Computed values

BaSrHf2O6 (P4/mmm), -3% biaxial strain in the (001) plane | r2SCAN | mean in-plane stress, positive in tension -14.48 GPa
Cs2Sn2Br3I3 (Pmmm), +0.75% biaxial strain in the (001) plane | PBE | mean in-plane stress, positive in tension 0.324 GPa
orthorhombic Hf2O8SiTi (Cmm2), +2% biaxial strain in the (100) plane, other dimensions held | PBE | mean in-plane stress, positive in tension 10.49 GPa
trigonal Ga2Ge2Te5 (P-3m1), +1.6% biaxial strain in the (0001) plane, other dimensions held | rev-vdW-DF2 | mean in-plane stress, positive in tension 1.528 GPa
orthorhombic Pd-Au-Sn compound PdAuSn8 (C222), +2% biaxial strain in the (001) plane | PBEsol | mean in-plane stress, positive in tension 1.906 GPa
HfTa2Nb2N5 (I4mm), -0.8% biaxial strain in the (001) plane | PBEsol | mean in-plane stress, positive in tension -7.056 GPa
Ge3Si3N8 (Pm), +2.25% biaxial strain in the (001) plane | PBEsol | mean in-plane stress, positive in tension 8.627 GPa
Ag3AuI4 (P3m1), -1.5% biaxial strain in the (0001) plane, other dimensions held | GFN1-xTB (tight binding) | mean in-plane stress, positive in tension -0.350 GPa